First-principles data

N1 Zr1 [No. 225], beryllium diffusion via vacancies, on Zr's site, paired with a vacancy of Zr, rich limits set by the pure elements or spontaneous vacancies, ignoring other compounds | optB86b-vdW on r2SCAN geometries (remark: the same calculation in r2SCAN missed its lab check; diffusion in real samples may be far faster) | Zr-rich activation energy for diffusion via equilibrium vacancies: 5.77 eV | N-rich activation energy for diffusion via equilibrium vacancies: 2.96 eV
Al1 C1 Ti2 [No. 194], tungsten diffusion via vacancies, starting from W on Al's site and a vacancy of Al, whose lowest pair has W moved to Ti's site | PBEsol on r2SCAN geometries (remark: the same calculation in r2SCAN missed its lab check; diffusion in real samples may be far faster) | Ea for diffusion, equilibrium cv, vs. bulk Al: 3.77 eV
VN [P-6m2], Sc migration by the vacancy mechanism, on V's site, paired with a vacancy of V, rich limits set by the pure elements or spontaneous vacancies, ignoring other compounds | optB86b-vdW on r2SCAN geometries (remark: the same calculation in r2SCAN missed its lab check; a structure wasn't relaxed in its final electronic state; diffusion in real samples may be far faster) | V-rich activation energy for diffusion via equilibrium vacancies: 6.65 eV | N-rich activation energy for diffusion via equilibrium vacancies: 3.91 eV
OsAl [Pm-3m], Y migration by the vacancy mechanism, on Al's site, paired with a vacancy of Al, rich limits set by the pure elements or spontaneous vacancies, ignoring other compounds | RPBE on r2SCAN geometries (remark: the same calculation in r2SCAN missed its lab check; an upper bound; diffusion in real samples may be far faster) | Os-rich activation energy for diffusion via equilibrium vacancies: 5.40 eV | Al-rich activation energy for diffusion via equilibrium vacancies: 6.12 eV
Re [No. 194], platinum diffusion via vacancies, on Re's site, paired with a vacancy of Re | optB86b-vdW on r2SCAN geometries (remark: the same calculation in r2SCAN missed its lab check on differences between solutes) | Ea for diffusion, equilibrium cv: 5.37 eV | diffusion activation energy at constant vacancy concentration: 2.03 eV
WC [P-6m2], Fe migration by the vacancy mechanism, on W's site, paired with a vacancy of W, rich limits set by the pure elements or spontaneous vacancies, ignoring other compounds | optB86b-vdW on r2SCAN geometries (remark: the same calculation in r2SCAN missed its lab check; diffusion in real samples may be far faster) | W-rich activation energy for diffusion via equilibrium vacancies: 10.04 eV | C-rich activation energy for diffusion via equilibrium vacancies: 9.55 eV
Nb1 Si2 [No. 180], iron diffusion via vacancies, on Nb's site, paired with a vacancy of Nb, rich limits set by the pure elements or spontaneous vacancies, ignoring other compounds | RPBE on r2SCAN geometries (remark: the same calculation in r2SCAN missed its lab check; an upper bound; diffusion in real samples may be far faster) | Nb-rich activation energy for diffusion via equilibrium vacancies: 7.91 eV | Si-rich activation energy for diffusion via equilibrium vacancies: 6.33 eV
Mo3 Si1 [No. 223], chromium diffusion via vacancies, on Mo's site, paired with a vacancy of Mo, rich limits set by the pure elements or spontaneous vacancies, ignoring other compounds | optB86b-vdW on r2SCAN geometries (remark: the same calculation in r2SCAN missed its lab check; diffusion in real samples may be far faster) | Mo-rich activation energy for diffusion via equilibrium vacancies: 4.70 eV | Si-rich activation energy for diffusion via equilibrium vacancies: 4.29 eV